We ran hybrid DFT (HSE06) on the fluorine–lanthanum complex (F_O–La_Hf) in HfZrO4 (space group No. 7) (polar orthorhombic phase, Hf and Zr in alternate (001) planes, charge +1, spin 1/2, on the O site with 1 Hf and 2 Zr at a mean 2.11 Å, about C1 symmetry, nucleus: Zr with 7 O at 2.02 to 2.29 Å, 4.02 Å from the atom with the most spin) (remark: a lower, rearranged state exists; the isotropic part lacks core polarization) and found that its axial hyperfine parameter b of ⁹¹Zr (defined by A∥ = a + 2b) is -5.53 MHz.

We ran r2SCAN+rVV10 on a C atom (in a molecule with no bond to the surface; bonded to O and 2 C; one of 4 alike) of intact adsorbed Ni(acac)2 on α-cristobalite SiO2(101) with 4.9 Q³ silanols/nm² (surface coverage 0.61 nm⁻²) and found that its interatomic distance between bonded C and O atoms is 1.28 Å, its shortest C–C bond length is 1.39 Å, its longest C–C bond is 1.49 Å and its height h above the top non-H atom of the adsorbate-free slab is 2.0 Å.

We ran RPBE//rev-vdW-DF2 on the reaction Ni(acac)2* → Ni(CH3C(O)CC(CH3)O)(acac)* + H* on Al/Ni-terminated NiAl(110) precovered with 1.8 CH3CH(CH2)CH3 per nm² (1.64 nm² cell, acac: acetylacetonate) (remark: the reactant is unbound in this method, so this means little) and found that its activation energy from the adsorbed reactant is 2.22 eV.

We ran r2SCAN ΔSCF on O on N's site next to Sc on Al's site in wurtzite AlN (space group P63mc) (charge -1, atom: O with 3 Al at 1.77 to 1.95 Å and 1 Sc at 2.08 Å, part of the defect) (remark: such values missed their lab check) and found that its O 1s core-level binding energy shift relative to substitutional O on the N site in charge state +1 is -3.04 eV, its O 1s initial-state CLS vs. O_N (q = +1) is -3.10 eV and its final-state screening term in ΔEB(O 1s) relative to O_N(q = +1) is 0.06 eV.